amorphous In-Zn oxide (In:Zn = 2:1), In atom (with a share of the trapped electrons; neighbours O at 2.10, 2.12 and 2.21 Å; nearest metal In at 2.85 Å; 2.49 Å from the defect) at interstitial H (charge -1; as a hydroxyl; nearest metals Zn at 2.4 Å, In at 2.5 Å, Zn at 2.6 Å, In at 2.8 Å and In at 3.1 Å) by r2SCAN (remark: not checked against measurements; a learned potential made the glass; metals trap two of the electrons, and in HSE06 such forms are almost never as stable as charge +1; includes a lasting rearrangement of the glass; without the cell's charged background, about 0.2 eV higher per unit of positive charge; with the core hole its sign may differ) → initial-state In 1s core-level shift (CLS) from the mean In binding energy in the defect-free film 0.56 eV, initial-state contribution to the In 1s binding energy shift, referenced to the same atom with no defect present 0.50 eV